Calculated properties

According to r2SCAN+rVV10, orthorhombic K$_{2}$MoF$_{5}$ in No. 62 has a largest atomic moment of 1.62 μB, a magnetisation of 0.00 T and a lead of parallel spins over the best other order of -39 meV per magnetic atom.
At the r2SCAN0 level, triclinic NaBa$_{7}$Sr$_{8}$(O$_{2}$)$_{16}$ in No. 1 (remark: the magnetic order is undecided) shows a largest atomic moment of 0.32 μB and a magnetisation of 0.02 T.
At the DFT-r2SCAN level, trigonal TiCrAs$_{2}$ in No. 164 (remark: the magnetic order is undecided) shows a largest atomic moment of 2.90 μB, a magnetisation of 0.00 T, a size of the spin polarisation at Fermi level of 0.00 % and a lead of parallel spins over the best other order of -6 meV per magnetic atom.
At the r2SCAN+rVV10 level, monoclinic Fe$_{4}$AlGe in No. 12 shows a largest atomic moment of 2.61 μB, a magnetisation of 1.58 T, a size of the spin polarisation at Fermi level of 30 % and a lead of parallel spins over the best other order of 89 meV per magnetic atom.
According to DFT-r2SCAN, monoclinic Ni$_{2}$MnTe$_{3}$ in No. 11 (remark: the magnetic order is undecided) has a largest atomic moment of 3.85 μB, a magnetisation of 0.00 T, a size of the spin polarisation at Fermi level of 0.00 % and a lead of parallel spins over the best other order of -3 meV per magnetic atom.
According to DFT-r2SCAN, K2PuO4 in I4/mmm has a largest atomic moment of 1.89 μB and a magnetisation of 0.00 T.
At the DFT-r2SCAN level, CrRhGe in P-62m shows a largest atomic moment of 3.39 μB, a magnetisation of 0.33 T, a size of the spin polarisation at Fermi level of 31 % and a lead of parallel spins over the best other order of -172 meV per magnetic atom.
At the r2SCAN+rVV10 level, orthorhombic Ba$_{4}$Cu in No. 64 shows a largest atomic moment of 0.07 μB, a magnetisation of 0.02 T and a size of the spin polarisation at Fermi level of 23 %.